Formula & Symmetry & Functional & Remark & Result \\
\hline
AgDyMg & P6̄2m & r2SCAN meta-GGA & - & CIELAB lightness L* 85; CIE 1976 a* coordinate -2; b* value 8; CIE 1976 a,b chroma 8 \\
As₂O₆Tl₃Y & P3̄m1 & HSE06 hybrid DFT & - & theoretical E_gap 3.52 eV \\
InSe3 & P1 & r2SCAN+rVV10 & - & theoretical E_gap 1.23 eV \\
LiMnO₅P & P1̄ & r2SCAN+U shifted to the HSE06 gap & - & static index of refraction (electronic only) 2.09; optical dielectric constant 4.35; real refractive index (589 nm) 2.19; birefringence Δn at long wavelengths 0.265; birefringence at 589 nm 0.318; Abbe value 12 \\
ordered SnI₁.₇₅Br₀.₂₅ & P3m1 & r2SCAN+rVV10 & - & basal-plane hole effective mass 2.6 m0; m*h,∥c 4.4 m0 \\
Se₃SiTe₃Y₈ & R3̄m & r2SCAN+rVV10 & metallic, and in good metals electrons carry most of the heat & ratio of bulk modulus to shear modulus 1.71; longitudinal sound velocity vL 4.62 km/s; transverse wave speed cT 2.64 km/s; Debye-averaged speed of sound 2.94 km/s; Debye temperature TD 290 K; minimal lattice thermal conductivity (k_min) 0.60 W/(m·K) \\
Ag2PbCl4 & C2/m & r2SCAN shifted to the HSE06 gap + SOC & - & static index of refraction (electronic only) 2.02; optical dielectric constant 4.06; real refractive index (589 nm) 2.09; birefringence Δn at long wavelengths 0.085; birefringence at 589 nm 0.099; Abbe value 19 \\
Al₄Ge₂PtY & R3̄m & r2SCAN meta-GGA & - & formation energy from the elements -0.74 eV/atom \\
Al₃FeSi₂ & I4cm & r2SCAN meta-GGA & metallic, and in good metals electrons carry most of the heat & Wiedemann–Franz estimate of κe at room temperature 8.2 W/(m·K); ratio of bulk modulus to shear modulus 1.51; longitudinal sound velocity vL 8.00 km/s; transverse wave speed cT 4.75 km/s; Debye-averaged speed of sound 5.26 km/s; Debye temperature TD 645 K; minimal lattice thermal conductivity (k_min) 1.7 W/(m·K) \\
AgAu4Zn2 & I4/mmm & r2SCAN meta-GGA & - & avg. Bader charge (Ag) 0.12 e; avg. Bader charge (Au) -0.34 e; avg. Bader charge (Zn) 0.62 e \\
olivine nickel(III) phosphate & - & r2SCAN+U & - & compression modulus 67 GPa \\
MgRh6In5 & Cmmm & r2SCAN meta-GGA & - & absorptive part ε2 of the interband dielectric function averaged from 800 to 2500 nm 22 \\
BiCdNa & P6₃mc & r2SCAN+rVV10 & - & CIELAB lightness L* 77; CIE 1976 a* coordinate 0.00; b* value -4; CIE 1976 a,b chroma 5 \\
Ag₂F₆Ru & P4/mnc & r2SCAN meta-GGA & - & number of electrons in occupied 4d states per Ag atom 9.9; VBM-referenced center of mass of the occupied Ag 4d partial DOS -1.73 eV; number of electrons in occupied 4d states per Ru atom 5.6; VBM-referenced center of mass of the occupied Ru 4d partial DOS -4.05 eV; number of electrons in occupied 2p states per F atom 5.6; VBM-referenced center of mass of the occupied F 2p partial DOS -5.01 eV \\
Sc2Al3Si2 & C2/m & r2SCAN meta-GGA & - & volume per atom 16.9 A^3/atom \\
O₆Pb₂Rb₂Te & C2/m & r2SCAN meta-GGA & - & n-type DOS effective mass 0.81 m0; conduction-band effective DOS at room temperature 1.8e+19 per cm³; energy of the next conduction band above the lowest one 1.59 eV; effective hole mass 1.2 m0; mh* (DOS) 2.9 m0; effective valence band density of states (300 K) 1.2e+20 per cm³ \\